Computed values

When ZrO₂ (Pca2₁) ((101) film at +3% biaxial strain, uniform polarization reversal with oxygen crossing the cation planes, through Pbcm) is calculated with HSE06 on r²SCAN+rVV10 geometries, the calculated band gap (at the transition state) is 5.34 eV.
We ran HSE06 on Al-site Mg adjacent to Al-site Ti in 2H-aluminium nitride (charge +1, spin 1/2, about Cs symmetry, nucleus: N with 4 Al at 1.89 to 1.90 Å, 2.91 Å from the atom with the most spin) and found that its ¹⁴N HFC principal value A_ii (lowest in magnitude) is -0.74 MHz, its ¹⁴N principal hyperfine coupling constant (middle by magnitude) is -0.78 MHz, its ¹⁴N hyperfine A-tensor eigenvalue with the largest absolute value is 9.44 MHz and its core spin-polarisation contribution to the ¹⁴N Fermi contact term is -3.28 MHz.
When gaseous GeFBr2 (name: dibromofluorogermyl radical) is calculated with G0W0@ωB97X-D3(BJ)//ωB97X-D3(BJ) (remark: not checked against measurements), the negative of the energy of occupied level 1 relative to vacuum, counted from the highest, degenerate levels grouped is 9.8 eV, the negative of the energy of occupied level 2 relative to vacuum, counted from the highest, degenerate levels grouped is 11.3 eV, the negative of the energy of occupied level 3 relative to vacuum, counted from the highest, degenerate levels grouped is 11.6 eV, the negative of the energy of occupied level 4 relative to vacuum, counted from the highest, degenerate levels grouped is 11.9 eV, the negative of the energy of occupied level 5 relative to vacuum, counted from the highest, degenerate levels grouped is 12.3 eV and the negative of the energy of occupied level 6 relative to vacuum, counted from the highest, degenerate levels grouped is 12.7 eV.
We ran RPBE on a single Zn adatom at a close-packed step of Nb(110) (remark: the same calculation in r2SCAN+rVV10 missed its lab check on metal adatoms; the slab's magnetism may be an artefact) and found that its ΔE_ads at the bottom of the step, from the free atom (negative for exothermic adsorption) is -1.461 eV.
We ran harmonic transition-state theory on r²SCAN+rVV10//rev-vdW-DF2 on Al–N(CH₃)₂ bond cleavage in Al(N(CH₃)₂)(Cp)* to give Al(Cp)* and N(CH₃)₂* on the Al/Ru-terminated (110) surface of RuAl (remark: the same calculation in rev-vdW-DF2 missed its lab check on barriers; an adsorbate's ring lies on the surface, and has nearly left its metal; the saddle has no imaginary mode on a rigid slab; a much lower path may exist; the slab's lower magnetic state isn't used) and found that its log10(k_f/s⁻¹) at 200 °C is 2.8, its log10(k_f/s⁻¹) at 300 °C is 4.6, its log10(k_f/s⁻¹) at 400 °C is 5.9 and its log10 k_b (s⁻¹ per site, unit coverages) at 300 °C is 9.7.
We ran HSE06-D3(BJ)//r²SCAN+rVV10 on the ligand transfer F* + TiCl4 → Cl* + TiFCl3, which hands Cl to a top Sc atom (originally bonded to 5 F; already with 1 Cl in place of as many F) on fivefold site on the (100) surface of ScF₃ (1.62 nm² cell) (remark: not checked against measurements) and found that its reactant adsorption energy before reaction (negative means binding) is -1.24 eV.
When a single Mn atom adsorbed at an A-type, square-microfaceted step of Pt(111) is calculated with transition-state theory on PBEsol (remark: the same calculation in r2SCAN+rVV10 missed its lab check on barriers), the hop frequency per pathway for crossing the descending step at 25 °C is 380000 s⁻¹, the hop frequency per pathway for crossing the descending step at 100 °C is 8.9e+06 s⁻¹, the hop frequency per pathway for crossing the descending step at 250 °C is 3.2e+08 s⁻¹ and the hop frequency per pathway for crossing the descending step at 400 °C is 2.4e+09 s⁻¹.
We ran r2SCAN on an O atom (bonded to 3 In and 1 Zn; 3.23 Å from the defect) at an O vacancy holding one H (charge -1; as H on metal; the missing O was bonded to 3 In; nearest metals In at 2.0 Å, In at 2.1 Å, In at 2.3 Å, In at 3.1 Å and In at 3.3 Å) in amorphous indium gallium zinc oxide with an atomic ratio of In:Ga:Zn = 4:1:1 (remark: such values missed their lab check; a learned potential made the glass; metals trap two of the electrons, and in HSE06 such forms are almost never as stable as charge +1; includes a lasting rearrangement of the glass) and found that its NQCC C_Q for ¹⁷O is -2.41 MHz and its quadrupolar asymmetry is 0.47.
When the fourth intermediate in the aqueous cleavage of the Si-Ge bond of Si(OH)F2-GeH3 (a cluster model of SiGe) by HF2⁻ (3 further explicit waters, etchant at 1 mol/L, associative path; at this point: with the bond broken and a new group on the center) is calculated with B3LYP-D4/C-PCM, the Si–Ge distance to the leaving group is 5.527 Å.
When the gas-phase abstraction Pt(CH3)2(CO)2 + OH → Pt(CH2)(CH3)(CO)2 + H2O is calculated with PW6B95-D3(BJ)//ωB97X-D3(BJ) (remark: the same calculation in ωB97M-V missed its lab check on transition metals' reaction enthalpies), the H(products) − H(reactants) at 298 K is -81.8 kJ/mol.
When the Ti interstitial in silicon carbodiimide nitride (Aea2) is calculated with r²SCAN with HSE06 band edges (remark: a lower state may be missing; such peaks were too low in GaN), the PL peak position for radiative electron capture by the +1 charge state is 1.37 eV.
When the band of the antisymmetric Si-Cl stretch of Cl bonded to Si (one mode per cell) at the reacting site after the step SiHCl3(g) → SiHCl2* + Cl* (at two bonded surface atoms (bare Ge and bare Ge)) on otherwise H-passivated (110) surface of Si (1.3 nm² cell) is calculated with PBEsol (remark: not checked against measurements; the product may have lower forms), the integrated IR absorption intensity per cell, polarised along the surface normal is 0.1 km/mol.
We ran LAK on r²SCAN geometries on monoclinic β-Ga₂O₃ (C2/m) with 1.67% of the Ga atoms replaced by La (6.3×10²⁰ cm⁻³) (periodic array of neutral dopants, site beside 6 O, at the undoped r2SCAN lattice, no spin-orbit coupling) (remark: not checked against measurements) and found that its change in VBM energy due to doping, with the host atom cores as reference is 0.001 eV, its Bloch spectral weight of the VB edge is 94 %, its VBM weight on La is 0.3 %, its ΔE_CBM (doped minus undoped, host cores aligned) is 0.074 eV, its spectral weight retained by the conduction band edge is 96 % and its lanthanum character of the conduction band edge is 0.2 %.
We ran HISS on Ga-site Sc adjacent to the F interstitial in hexagonal gallium mononitride (net spin 1 μB at charge 0 and 0 μB at charge -1) (remark: one charge is never the lowest (negative U); one vibration describes it poorly; such values missed their lab check) and found that its effective vibrational energy ħΩ of the charge 0 state along the 0/-1 configuration coordinate is 22 meV, its S (q = -1, from the q = 0 geometry) is 50, its effective vibrational energy ħΩ of the charge -1 state along the 0/-1 configuration coordinate is 41 meV and its emission FWHM at 0 K for electron capture in charge state 0 is 0.43 eV.
When one triplet O2 molecule in Si₃₀B₈O₇₂ glass (a borosilicate with cation ratio B:Si = 4:15) (at one cell's bottleneck, in a ring of 6 Si, 2 B and 8 O atoms, centred 2.21 Å from the nearest atom of the undisturbed glass, closest contact O to O 2.47 Å) is calculated with r²SCAN+rVV10 (remark: the glass is a bond-switching model; the search can miss sites where the gas takes an electron or reacts), the length of the diffusive jump over the energy barrier is 7.1 Å, the largest net host-atom displacement for the hop across the barrier is 0.4 Å, the hopping barrier for that one jump from its shallower minimum, using coarser settings is 0.35 eV and the activation energy for that single hop out of the deeper well (coarser computational settings) is 0.71 eV.
We ran HSE06 on r²SCAN geometries on a Zn atom (bonded to 4 O; to 5 O without the defect; 3.70 Å from the defect) at an O vacancy holding one H (charge -1; as H on metal; the missing O was bonded to 3 In and 2 Zn; nearest metals In at 1.8 Å, Zn at 2.1 Å, In at 2.3 Å, In at 2.8 Å and Zn at 2.9 Å) in a-In-Zn-O (cation ratio In:Zn = 1:2) (remark: such values missed their lab check; a learned potential made the glass; it may ionize in a larger cell; metals trap two of the electrons, and in HSE06 such forms are almost never as stable as charge +1) and found that its ⁶⁷Zn quadrupolar coupling constant C_Q is -20.4 MHz.
We ran r2SCAN on an O atom (bonded to 2 Ga and 1 Zn; 3.57 Å from the defect) at interstitial H (charge -1; as H on metal; nearest metals Zn at 1.6 Å, Zn at 1.8 Å, Zn at 2.6 Å, Ga at 2.9 Å and Ga at 3.4 Å) in amorphous indium gallium zinc oxide with an atomic ratio of In:Ga:Zn = 1:3:6 (remark: such values missed their lab check; a learned potential made the glass; usually not the lowest form at this charge; includes a lasting rearrangement of the glass) and found that its NQCC C_Q for ¹⁷O is 5.51 MHz and its quadrupolar asymmetry is 0.73.
We ran PBEsol on rescaled r²SCAN geometries on the V_C–O complex in titanium(IV) carbide (Fm3̄m) (O next to 6 Ti, including the vacancy's formation, O taken from H2O with release of H2, removed C referred to the pure element) (remark: not checked against measurements) and found that its solution energy without ZPE correction is -1.74 eV and its dissolution energy with r2SCAN zero-point correction is -1.96 eV.
When a substitutional Be impurity in carbon (Fd3̄m) (charge +1, spin 3/2, about Td symmetry, nucleus: C with 4 C at 1.54 Å, 4.36 Å from the atom with the most spin, mean of 12 alike) is calculated with DD-PBE0 on HSE06 geometries, the isotropic HFCC for ¹³C is -1.11 MHz, the ¹³C anisotropic hyperfine parameter b (A∥ = a + 2b) is 0.23 MHz and the local spin population from Voronoi analysis is 0.002 electrons.
When the band of the umbrella of CH3 bonded to Si (3 modes per cell) at the reacting site after the step SiMe3(NMe2) → SiMe3* + NMe2* on clean Cu(100) (1.0 nm² cell) is calculated with rev-vdW-DF2 (remark: not checked against measurements; the product may have lower forms), the integrated IR absorption intensity per cell, polarised along the surface normal is 0.9 km/mol.
We ran r²SCAN molecular dynamics on one impact of a neutral 50 eV Ar atom on bare Ge(100), with buckled dimers (p(2×2)) (incident along the normal, aimed at a point 0.1 Å from the highest Ge atom, on a line that passes 0.10 Å from Ge at the top and 1.87 Å from Ge 1.6 Å below the top, slab at 0 K, depths below the host's highest atom, negative above it) (remark: one trajectory, not a mean) and found that its distance from the impinging particle to its closest neighbor after 33.7 fs of simulation time is 3.05 Å, its distance from the impinging particle to its closest neighbor after 47.5 fs of simulation time is 3.77 Å and its distance from the impinging particle to its closest neighbor after 62 fs of simulation time is 4.30 Å.
When C_O+H near the a-SiO₂/a-InGaZnO₄ interface (model 2) (3.4 Å into the amorphous InGaZnO4 from interface 2) is calculated with HSE06 (remark: one site in one model; this method missed its lab check), the isotropic C1̄3 hyperfine coupling of the atom with the most spin at charge state +2 is 89.6 MHz.
We ran r2SCAN on S on O's site next to Sn on Si's site in alpha-quartz SiO2 (P3221) (net spin 1 μB at charge +1 and 0 μB at charge 0) (remark: from an extrapolated curve; such values missed their lab check) and found that its E(q = +1, R_eq of q = 0) − E(q = +1, R_eq of q = +1) is 0.88 eV and its S (q = +1, from the q = 0 geometry) is 36.
We ran rev-vdW-DF2 on the reaction Rh(cod)Cp(g) + 5/18 (CH3)3CNH2(g) → Rh(s) + cod(g) + 35/18 CH3CCH(g) + 5/18 HCN(g) (cod: 1,5-cyclooctadiene) (remark: this method missed its lab check, putting depositions too far uphill) and found that its electronic reaction energy ΔE_r is 3.83 eV, its reaction free energy at 200 °C with each gas at 1 bar is 1.80 eV, its reaction free energy at 300 °C with each gas at 1 bar is 1.41 eV and its reaction free energy at 400 °C with each gas at 1 bar is 1.03 eV.
We ran rev-vdW-DF2 on the band of the C-H stretch of CH bonded to two C and three Mo (the lower in wavenumber of 2 such; one mode per cell) at the reacting site after the step Pt(MeCp)Me3 → Pt(MeCp)Me2* + Me* on clean Mo(110) (1.1 nm² cell) (remark: other bonds also changed, which the equation doesn't show; the product may have lower forms) and found that its average length of the bonds undergoing the stretching vibration is 1.114 Å.
We ran LDA on HfO₂:Ce (Pca2₁, Ce on 12.5% of cation sites) ((001) film at -2% biaxial strain, one quasi-random Hf28Ce4O64 cell, uniform polarization reversal through the tetragonal structure) (remark: not checked against measurements) and found that its polarization reversal barrier is 46.4 meV per formula unit, its energy difference between the reversed and initial states at fixed dopant positions is 5.9 meV per formula unit and its P_s = ΔP/2 along the c axis is 54.9 μC cm⁻².
When the band of the rock of CH3 bonded to C (mixed with the rock of CH2 bonded to C and N; the higher in wavenumber of 2 such; one mode per cell) at the reacting site before the step O-H* + O-SiH2(NEt2)* → (O)2SiH2* + HNEt2 (earlier: SiH2(NEt2)2 binds at O-H and loses NEt2 as HNEt2) on amorphous InGaZnO4 with 6.9 OH per nm² (1.2 nm² cell) is calculated with PBEsol (remark: not checked against measurements; one small patch, and a learned potential made the glass; rough, from few k-points), the infrared intensity per cell, sum of the two in-plane polarizations is 5.2 km/mol.
When a C atom (bonded to H, O and 2 C) of intact adsorbed AlMe2(OiPr) on (0001) surface of β-Si₃N₄ with 6.0 F/nm² and 6.0 NH/nm² (coverage 0.67 per nm²) is calculated with PBEsol ΔSCF on r²SCAN+rVV10 geometries (remark: its lab check passed, but had no case like this; at best metastable, as a reacted form is lower), the binding energy E_b of the carbon 1s level with respect to the vacuum level of the surface without adsorbates (calibrated to one measured line) is 291.04 eV.
When a Ga atom (bonded to 4 O; 3.36 Å from the defect) at an O vacancy holding one H (charge -1; as H on metal; the missing O was bonded to 2 In and 1 Ga; nearest metals Ga at 1.7 Å, In at 1.8 Å, In at 2.2 Å, Ga at 3.1 Å and Ga at 3.4 Å) in amorphous indium gallium zinc oxide with an atomic ratio of In:Ga:Zn = 3:2:1 is calculated with LAK on r²SCAN geometries (remark: such values missed their lab check; a learned potential made the glass; it may ionize in a larger cell; metals trap two of the electrons, and in HSE06 such forms are almost never as stable as charge +1), the nuclear quadrupole coupling constant C_Q of ⁷¹Ga is 20.4 MHz.
We ran HSE06 on a C dangling bond (backed by three C, a C on a Si site of the top layer) with added SH near the interface of SiO2 on the polar faces of 4H-SiC (model 4) (1.1 Å into the 4H-SiC from interface 1, the Si face, (0001), of 4H-SiC against SiO2) (remark: one site in one model; shallow levels aren't counted; a lower structure may be missing; its depth differs with its charge) and found that its equilibrium defect charge for any Fermi-level position in the band gap of 4H-SiC is 0.00 e.
We ran ωB97M-V/SMD//B3LYP-D4 on the aqueous cleavage of the Ga-As bond of Ga(OH)2(H2O)-AsH2 (a cluster model of GaAs) by HF (3 further explicit waters, etchant at 1 mol/L, a path on which the metal first binds the new group) (remark: this method missed its lab check; includes the metal's uptake of water; the metal may hold too few waters) and found that its G(INT2) − G(separated reactants) at 25 °C (bond intact, new non-aqua ligand on the metal) is -1.5 kJ/mol.
We ran PBEsol on the band of the antisymmetric Mo-C stretch of C bonded to Mo and O (mixed with the skeletal bend at C bonded to Mo and O; 2 modes per cell) at the reacting site after the step Mo(CO)6 → Mo(CO)5* + CO* on clean W(110) (1.1 nm² cell) (remark: not checked against measurements; the product may have lower forms) and found that its integrated IR absorption intensity per cell, polarised along the surface normal is 0.3 km/mol.